{"compound": "InBiS2", "space_group": "C2/m, #12", "system": "at 3 GPa", "method": "r2SCAN", "electronic DOS in a window of about ±0.2 eV centered on the Fermi energy [states/eV per atom]": 0.122}
{"compound": "CoPt3", "space_group": "P4/nmm", "method": "HSE06", "electronic DOS in a window of about ±0.2 eV centered on the Fermi energy [states/eV per atom]": 0.677, "spin polarization P close to the Fermi level [%]": -54.06}
{"compound": "Yb2Eu2Bi2O", "space_group": "I4/mmm, #139", "system": "+4.5% biaxial strain in the (001) plane, other dimensions held", "method": "PBEsol", "remark": "doubtful: the average over energy may be far from the value at the Fermi level itself, and can even change the other way", "electronic DOS in a window of about ±0.2 eV centered on the Fermi energy [states/eV per atom]": 1.382}
{"compound": "FePd3Cu", "space_group": "Cmcm, #63", "method": "HISS", "remark": "doubtful: it relaxed to a cell whose proportions differ from the given one's by over 8%", "electronic DOS in a window of about ±0.2 eV centered on the Fermi energy [states/eV per atom]": 0.249, "spin polarization P close to the Fermi level [%]": -10.93, "max. atomic spin moment ms [μ_B]": 3.666}
{"compound": "A15 Cr3Rh", "space_group": "Pm-3n, #223", "system": "+1.5% shear strain between [110] and [001]", "method": "HISS", "electronic DOS in a window of about ±0.2 eV centered on the Fermi energy [states/eV per atom]": 0.730}
{"compound": "Mo3Re5", "space_group": "P4/mmm", "system": "on the lattice of Mo3Cr5", "method": "r2SCAN", "electronic DOS in a window of about ±0.2 eV centered on the Fermi energy [states/eV per atom]": 0.715}
{"compound": "Al4N2AsSb", "space_group": "Pmm2, #25", "system": "-1% biaxial strain in the (100) plane", "method": "HSE06", "electronic DOS in a window of about ±0.2 eV centered on the Fermi energy [states/eV per atom]": 0.148}
{"compound": "ordered LaCuAl0.5In0.5Ga2", "space_group": "Pmm2, #25", "system": "+1.5% biaxial strain in the (100) plane", "method": "mBEEF", "remark": "doubtful: the cell isn't fully relaxed", "electronic DOS in a window of about ±0.2 eV centered on the Fermi energy [states/eV per atom]": 0.281, "strain-induced change in total energy [meV/atom]": 5.507, "half-trace of the in-plane stress tensor (compression negative) [GPa]": 2.395}